crystal, case, functional, remark, ionization potential [eV]
GeSe, "sheet, -1% biaxial strain in its plane", HSE06@PBE, -, 4.19
GeO, sheet, HSE06, -, 6.24
In3GaSe3S, sheet, HSE06@PBE, -, 6.48
Bi2Te3, "sheet, +2.25% in-plane biaxial strain", LDA, -, 5.72
MoSSe, sheet, LDA, doubtful, 5.66
Sn2S3Se, "sheet, uniaxial Δa/a0 = +6% at fixed transverse dimensions, with a the shortest lattice vector", r2SCAN, -, 6.95
HfSnS4, sheet, HSE06, -, 7.17
Sn2ZrTiS8, sheet, PBE, -, 6.50
Mo2S3Te, sheet, PBE, -, 5.36
PbO, "sheet, in the unit cell of SnO", PBEsol, -, 4.88
ZnO, sheet, HSE03, -, 5.08
GaTe, sheet, HSE06, -, 5.74
Bi2ScSbTe6, sheet, HSE06, doubtful, 5.81
CdI2, sheet, PBE, -, 6.26
CrSBr, sheet, HSE06, -, 7.07
BiSbTe3, "sheet, +6% biaxial strain in its plane", PBE, -, 5.50